| crystal | symmetry | functional | remark | average DOS within approximately ±0.4 eV of the Fermi level [states/eV per atom] |
|---|---|---|---|---|
| TiTaSn4 | I4/mcm | PBEsol | - | 0.666 |
| ScPdSn | P-62c | vdW-DF3-opt2 | doubtful | 0.431 |